Calculated properties

Compound	Symmetry	Case	Method	Remark	Result
GeSi₇	#160	ε_biax = -1% in the (0001) plane	GFN1-xTB (tight binding)	-	hole mass (harmonic mean over directions) 0.290 m_e; energy relative to the unstrained cell 2.493 meV/atom; mean in-plane stress, positive in tension -1.827 GPa
Hg3ZnS2Se2	I4/mmm	-	PET-MAD-S 1.6 (machine-learned potential)	-	volume 21.5 Å³ per atom
Cd2BiCl	P-6m2	-	DFT-PBE	-	density 5.813 g/cm³; mean distance to the nearest neighbour 2.925 Å; lattice constant a 5.066 Å; lattice constant c 6.031 Å; mean distance from the Bi site to its 4 nearest neighbours 2.948 Å
Ge₅C	#189	-	MACE-MPA-0 (machine-learned potential)	-	lowest optical phonon at the zone centre (negative if imaginary) 71.81 cm⁻¹
Ba₃CoRuO₆	#15	-	DFT (r2SCAN)	-	largest spin moment on one atom 2.650 μB
Ta3NiSi4	Pm	-4.5% biaxial strain in the (001) plane	PET-OMAD-S (machine-learned potential)	-	energy relative to the unstrained cell 43.40 meV/atom; mean in-plane stress, positive in tension -10.22 GPa
CoCu	Cmmm	at 5 GPa	MACE-MPA-0 (machine-learned potential)	-	volume 11.3 Å³ per atom
Zn2AsBr	P2	+0.8% biaxial strain in the (001) plane	PBE+D3(BJ)	-	lattice constant a 7.101 Å; lattice constant b 4.142 Å; lattice constant c 9.348 Å; density 5.175 g/cm³; mean distance to the nearest neighbour 2.421 Å; shortest distance from As to its first shell of neighbours 2.378 Å
ScZnAlO₄	#160	ε_biax = -1% in the (0001) plane	DFT-PBEsol	without LO-TO splitting	highest zone-center phonon 690 cm⁻¹
Co3Pd	R-3m	-1% biaxial strain in the (0001) plane	DFT-PBEsol	-	density of states within about 0.2 eV of the Fermi level 1.102 states/eV per atom; mean Fermi velocity 3.051 10⁵ m/s; spin polarisation near the Fermi level -70.02 %; largest spin moment on one atom 1.726 μB; energy relative to the unstrained cell 3.570 meV/atom; mean in-plane stress, positive in tension -5.045 GPa
CSi9	Cm	-	GFN1-xTB (tight binding)	-	volume 19.4 Å³ per atom
Mo2CrN3	Cmc21	-	DFT (r2SCAN)	-	calculated band gap 0.00 eV
ZrSnS4	-	sheet	DFT-PBEsol	-	ionization energy 6.57 eV
Sc₄O₃S₃	#10	pressurized to 4 GPa	hybrid DFT (HSE06)	-	calculated smallest direct gap 0.882 eV
HfZr2TiSe8	R3m	at 4 GPa	DFT-PBEsol	-	density of states within about 0.4 eV of the Fermi level 0.412 states/eV per atom
ZnIn₂Te₄	#82	-	DFT-PBEsol	-	volume 32.7 Å³ per atom